{"formula": "BaPt4Al4", "sg": "I4/m", "case": "(001) surface, 9.2 Å film", "xc": "BEEF-vdW", "remark": "doubtful", "DOS within ~0.2 eV of EF [states/eV per atom]": 0.536}